alpha-quartz SiO2(10-10) carrying 7.6 vicinal silanols per square nanometre, gain peak (mostly the O-H stretch of hydrogen-bonded OH bonded to Hf and Si; the higher in wavenumber of 2 such) in the infrared difference spectrum (after less before, reacting groups only, field normal to the surface, 20 cm-1 line width) of the step O-H* + HfCl4 → O-HfCl3* + HCl, 1.3 nm² cell by r²SCAN+rVV10 (remark: such values missed their lab check in r2SCAN+rVV10; the product may have lower forms) => harmonic wavenumber 3593 cm-1